Calculations on a Co-on-Ga substitution in zinc blende GaAs (F-43m) (charge -1, 3 unpaired electrons, no free-carrier scattering, 1e20 defects/cm³) with HSE06 (partly with r2SCAN force constants) + T-matrix and Boltzmann transport (remark: the same calculation in r2SCAN missed its lab check on dopants that give free carriers; the defect's scattering is probably a little low; leaves out scattering by the defect's spin or reorientation; the change in the bonds probably reaches beyond the atoms calculated) yield a κL (300 K, defect IFC perturbation only) of 40.7 W/m·K.
With HSE06 (partly with r2SCAN force constants) + T-matrix and Boltzmann transport, we obtain for a P-on-Al substitution in wurtzite AlN (charge +2, no free-carrier scattering, 1e20 defects/cm³, averaged over directions) (remark: the same calculation in r2SCAN missed its lab check on dopants that give free carriers; the defect's scattering is probably a little low) a κph at 300 K for a 20 nm phonon-boundary scattering length of 31.4 W/m·K, a κph at 300 K for a 100 nm phonon-boundary scattering length of 76.7 W/m·K and a κph at 300 K for a 1000 nm phonon-boundary scattering length of 159 W/m·K.
With PBEsol (partly with r2SCAN force constants) + T-matrix and Boltzmann transport, we obtain for a Zn-on-In substitution in bixbyite In2O3 (C2-symmetric In site, charge -1, no free-carrier scattering, 1e20 defects/cm³) (remark: the same calculation in r2SCAN missed its lab check on dopants that give free carriers; the defect's scattering is probably a little low) a κph at 300 K for a 20 nm phonon-boundary scattering length of 3.52 W/m·K, a κph at 300 K for a 100 nm phonon-boundary scattering length of 5.88 W/m·K and a κph at 300 K for a 1000 nm phonon-boundary scattering length of 9.86 W/m·K.
With r2SCAN + T-matrix and Boltzmann transport, we obtain for an As-on-Mg substitution in Mg1 O1 (Fm-3m) (charge +3, no free-carrier scattering, 1e20 defects/cm³) (remark: this method missed its lab check on dopants that give free carriers) a phonon thermal conductivity at 300 K with the defect's mass mismatch but unchanged force constants of 45.2 W/m·K.
Calculations on Fe on Si's site in β-Si3N4 (P63/m) (charge -2, 4 unpaired electrons, no free-carrier scattering, averaged over directions) with HSE06 (partly with r2SCAN force constants) + T-matrix and Boltzmann transport (remark: the same calculation in r2SCAN missed its lab check on dopants that give free carriers; the defect's scattering is probably a little low; leaves out scattering by the defect's spin or reorientation; may not be converged in the phonon mesh; this method makes the pure crystal's conductivity far too high) yield a lattice thermal conductivity (LTC) with 1 × 10^17 defects/cm^3 at T = 300 K of 203 W/m·K, a lattice thermal conductivity at 300 K for a defect concentration of 1 × 10¹⁸ cm⁻³ of 195 W/m·K, a phonon contribution to the thermal conductivity at 300 K with 1 × 10¹⁹ defects per cm³ of 150 W/m·K and a kph (300 K, defect conc. 1e20 cm⁻³) of 71.5 W/m·K.
Calculations on a Fe interstitial defect in 3C-SiC (F-43m) (neutral, 2 unpaired electrons, 1e20 defects/cm³) with r2SCAN + T-matrix and Boltzmann transport (remark: this method missed its lab check; leaves out scattering by the defect's spin or reorientation; may not be converged in the phonon mesh) yield a κph at 300 K for a 20 nm phonon-boundary scattering length of 27.1 W/m·K, a κph at 300 K for a 100 nm phonon-boundary scattering length of 53.8 W/m·K and a κph at 300 K for a 1000 nm phonon-boundary scattering length of 83.9 W/m·K.
Calculations on an In-on-Al substitution in zinc blende AlP (F-43m) (neutral) with r2SCAN + T-matrix and Boltzmann transport (remark: this method missed its lab check) yield a lattice thermal conductivity (LTC) with 1 × 10^17 defects/cm^3 at T = 300 K of 105 W/m·K, a lattice thermal conductivity at 300 K for a defect concentration of 1 × 10¹⁸ cm⁻³ of 101 W/m·K, a phonon contribution to the thermal conductivity at 300 K with 1 × 10¹⁹ defects per cm³ of 83.4 W/m·K, a kph (300 K, defect conc. 1e20 cm⁻³) of 47.1 W/m·K and a phononic thermal conductivity at 300 K with 1 × 10²¹ defects per cubic centimetre of 16.1 W/m·K.
With HSE06 (partly with r2SCAN force constants) + T-matrix and Boltzmann transport, we obtain for Ni on C's site in C (Fd-3m) (charge +1, 1 unpaired electron, no free-carrier scattering, 1e20 defects/cm³) (remark: the same calculation in r2SCAN missed its lab check on dopants that give free carriers; leaves out scattering by the defect's spin or reorientation; rough, as its spin state depends on the k-points; rough, as a distortion around the defect is nearly unstable) a κph at 300 K for a 20 nm phonon-boundary scattering length of 61.2 W/m·K, a κph at 300 K for a 100 nm phonon-boundary scattering length of 154 W/m·K and a κph at 300 K for a 1000 nm phonon-boundary scattering length of 258 W/m·K.
Calculations on Ca on Ge's site in zinc-blende GeSi (F-43m) (ordered model, charge -2, Ca relaxed off the site, no free-carrier scattering, 1e20 defects/cm³) with r2SCAN + T-matrix and Boltzmann transport (remark: this method missed its lab check on dopants that give free carriers; the real, disordered material conducts heat much less well; rough, as an atom is too loosely held to be harmonic) yield a κph at 300 K for a 20 nm phonon-boundary scattering length of 6.11 W/m·K, a κph at 300 K for a 100 nm phonon-boundary scattering length of 10.2 W/m·K and a κph at 300 K for a 1000 nm phonon-boundary scattering length of 15.6 W/m·K.
Calculations on F at a substitutional site in diamond cubic Si (neutral, 1 unpaired electron, F relaxed off the site, like an interstitial beside a vacancy, 1e20 defects/cm³) with PBEsol (partly with r2SCAN force constants) + T-matrix and Boltzmann transport (remark: the same calculation in r2SCAN missed its lab check; leaves out scattering by the defect's spin or reorientation; rough, as its spin state depends on the k-points; rough, as an atom is too loosely held to be harmonic) yield a κph at 300 K for a 20 nm phonon-boundary scattering length of 9.76 W/m·K, a κph at 300 K for a 100 nm phonon-boundary scattering length of 15.1 W/m·K and a κph at 300 K for a 1000 nm phonon-boundary scattering length of 19.5 W/m·K.
Calculations on Fe on Ga's site in beta-Ga2O3 (C2/m) (octahedral Ga site, charge +2, 3 unpaired electrons, no free-carrier scattering, 1e20 defects/cm³, averaged over directions) with PBEsol (partly with r2SCAN force constants) + T-matrix and Boltzmann transport (remark: the same calculation in r2SCAN missed its lab check on dopants that give free carriers; the defect's scattering is probably a little low; leaves out scattering by the defect's spin or reorientation; the change in the bonds probably reaches beyond the atoms calculated; sensitive to a small gap between the defect's levels) yield a κph at 300 K for a 20 nm phonon-boundary scattering length of 5.19 W/m·K, a κph at 300 K for a 100 nm phonon-boundary scattering length of 8.19 W/m·K and a κph at 300 K for a 1000 nm phonon-boundary scattering length of 12.3 W/m·K.
Calculations on Sb on B's site in cubic BAs (F-43m) (charge +1, 1 unpaired electron, no free-carrier scattering) with HSE06 (partly with r2SCAN force constants) + T-matrix and Boltzmann transport (remark: the same calculation in r2SCAN missed its lab check on dopants that give free carriers; leaves out scattering by the defect's spin or reorientation; rough, as it's largely extrapolated to long waves; from a small supercell, whose images affect the defect strongly) yield a phononic thermal conductivity at 300 K with 1 × 10²¹ defects per cubic centimetre of 28.4 W/m·K.